K3Na2LiTeO6 (Cc, No. 9), p-type carriers / HSE06+SOC (remark: The holes are so heavy that they may hop rather than move in bands, which the calculation assumes) / thermopower S with 1e+18 carriers/cm³ at 600 K: 811 uV/K / thermopower S with 1e+19 carriers/cm³ at 600 K: 613 uV/K / thermopower S with 1e+20 carriers/cm³ at 600 K: 414 uV/K / thermopower S with 1e+21 carriers/cm³ at 600 K: 218 uV/K